Sn3Ge3Si4 (R3m), P_Si (site 1 of 4), doped with 8.33% phosphorus by DFT (PBE) (remark: doubtful) -> density of states N(E) averaged over approximately E_F ± 0.4 eV 0.153 states/eV per atom
MgAg (R-3m) by DFT (PBEsol) -> density of states N(E) averaged over approximately E_F ± 0.4 eV 0.310 states/eV per atom